Calculated properties

| Compound | Symmetry | Theory | Remark | Magnetization M [μB per atom] |
|---|---|---|---|---|
| Pu6Tl2C | Fm-3m | r2SCAN | - | 3.81 |
| Sn3MgBa3 | C2/m | r2SCAN | - | 0.00 |
| FeCo4Ga | C2/m | r2SCAN | - | 1.64 |
| Ti4CdC3 | P63/mmc | r2SCAN | - | 0.00 |
| Hf3Zr9O4 | R32 | r2SCAN | - | 0.00 |
| FeNi2SbO6 | R3 | HSE06 | - | 0.00 |
| LaAsTe | Pnma | r2SCAN+rVV10 | - | 0.00 |
| InAu2Ag2 | C2/c | r2SCAN | - | 0.00 |
| calcium orthotellurate | R-3 | r2SCAN | - | 0.00 |
| VTi2O5 | C2/c | r2SCAN+U | - | 0.00 |
| bismuth nickelate | P21/c | r2SCAN+rVV10 | the magnetic order is undecided | 0.20 |
| sodium ditungstate | P-1 | r2SCAN+rVV10 | - | 0.00 |
| copper gallium telluride | P-4m2 | HSE06 | - | 0.00 |
| Ga5Sc3O12 | Ia-3d | HSE06 | - | 0.00 |
| kesterite-type ZnCu2SiTe4 | - | HSE06 | - | 0.00 |
| Ni3Te4 | C2/m | r2SCAN | - | 0.00 |
| SrNa8 | I4/mmm | r2SCAN | - | 0.00 |
| AlNb3C2 | P63/mmc | PBEsol | - | 0.00 |
| ZnBaGeSe4 | Ama2 | r2SCAN | - | 0.00 |
| RuTcZrSc | F-43m | r2SCAN | the magnetic order is undecided | 0.07 |
| BaLi2SiTe4 | I-42m | r2SCAN | - | 0.00 |
| TiCdLi2O4 | P2/c | HSEsol | - | 0.00 |
| Bi10Ba8O27 | R-3 | r2SCAN | - | 0.00 |
| ZnBa2O3 | C2/c | r2SCAN+rVV10 | - | 0.00 |